First-principles data

At the DFT-PBEsol level, Hf3S3TeSe2 (P31m) (remark: doubtful: it includes the strain energy of another functional's geometry) shows a ΔE_mix vs. P3m1 HfSSe and P3m1 HfSTe of 4.237 meV/atom.